Calculated properties

LDA+U gives the MnZnOS(112̄0) surface [P3m1] (slab thickness = 7.3 Å) (remark: doubtful: it includes the strain energy of another functional's geometry) a surface energy γ of 0.64 J m⁻².

TPSS predicts that hexagonal rhenium diboride has a density of states within about 0.4 eV of the Fermi energy of 0.221 states/eV per atom.

PW91 gives Ga₂Al₂Sb₃As [Cm] (remark: doubtful: it includes the strain energy of another functional's geometry) an energy of mixing ΔE_mix (reference states: GaAlSb₂ and GaAlAs₂, both in space group Cm) of 19.86 meV atom⁻¹.

PBE predicts that the orthorhombic copper monosulfide(001) surface (slab thickness = 13.7 Å) has a mean distance to the closest neighbouring atom of 2.218 Å, a film thickness t from the outermost nuclear positions of 10.90 Å and a shortest interatomic distance of 2.181 Å.

PBE gives the gold monoselenide(010) surface [C2/m] (slab thickness = 7.5 Å) (remark: doubtful: it includes the strain energy of another functional's geometry) a surface energy γ of 0.68 J m⁻².

TPSS predicts that the Ge_{Sb} defect in InAlNSb [R3m] (1 of 7 replaced) (remark: doubtful) has a density of states within about 0.4 eV of the Fermi energy of 0.226 states/eV per atom.

SevenNet-0 (machine-learned potential) gives the (11-20) surface of CoZnOS [P3m1] (3.4 Å film) a surface energy γ of 0.32 J m⁻².

PBEsol predicts that an isolated sheet of In₃GaSeS₃ has a formation energy per atom of -0.54 eV atom⁻¹.

r2SCAN gives aluminium fluoride [Pm3̄m] a conduction-band effective mass of 0.57 mₑ.

PBE predicts that the V_{Ga} (q = 0) defect (next to 4 As) in Ga₂AlAs₂Sb [Imm2] (30-atom host supercell, chemical potentials taken from the elemental phases) has an E_f of 3.13 eV.

PET-OMAD-S (machine-learned potential) gives HfPtSi₂ [Pmn2₁] a G_VRH of 61.94 GPa and an E_VRH of 166.2 GPa.

MACE-MPA-0 (machine-learned potential) gives the Oᵢ (q = 0) defect in GaAl₃N₄ [R3̄m] (32-atom host supercell, chemical potentials taken from the elemental phases) an E_f of 2.03 eV.

MACE-MPA-0 (machine-learned potential) gives Al₃Sb₂P [Cmc2₁] a formation energy per atom of -0.30 eV atom⁻¹.

WC gives the hcp cobalt(0001) surface (slab thickness = 10.1 Å) a total magnetic moment per atom of 1.63 μB per atom.

PBE+D3(BJ) predicts that the Hᵢ (q = 0) defect in LiMg [Amm2] (-1.5% biaxial (101̄0) strain, 32-atom supercell, Li-rich conditions) (remark: doubtful: it includes the strain energy of another functional's geometry) has an E_f of -0.42 eV.

rSCAN predicts that Li₄GeS₃O [Cmc2₁] (remark: doubtful: it includes the strain energy of another functional's geometry) has an energy of mixing ΔE_mix (reference states: Li₄GeO₄ and Li₄GeS₄, both in space group Cmcm) of 61.92 meV atom⁻¹.

revTPSS predicts that the PbGeSSe(100) surface [Pmn2₁] (slab thickness = 6.1 Å) has an ionization energy of 4.41 eV.

HSEsol gives the Sb_{Se} defect in HfSn₂S₅Se [P3m1] (1 of 4 replaced) a maximum site-projected spin moment of 0.190 μ_B.

r2SCAN predicts that the Se_{B} defect (site 2 of 4) in WMoB₄ [R3m] (1 of 16 replaced) (remark: doubtful: it includes the strain energy of another functional's geometry) has a ΔE_sub of 4.12 eV.

WC predicts that the Te_{Zn} (q = 0) defect (site 6 of 6) in Zn₂STe [P3m1] (36-atom host supercell, chemical potentials taken from the elemental phases) (remark: doubtful: it includes the strain energy of another functional's geometry) has an E_f of 3.16 eV.

PET-OMAD-S (machine-learned potential) predicts that HfZrTi₂Ge₄Si₄ [C2] has an atomic volume of 15.8 Å³/atom.

LDA gives BaMg2Sb2 [P-3m1] (remark: doubtful: it includes the strain energy of another functional's geometry) a formation energy per atom of -0.82 eV atom⁻¹.

PBE predicts that the Nb_{Re} defect in ReMoO₆ [P4/nmm] (1 of 4 replaced) (remark: doubtful) has a ΔE_sub of -2.82 eV.

PBEsol predicts that InBP₂ [P3m1] has a density of states within about 0.4 eV of the Fermi energy of 0.151 states/eV per atom.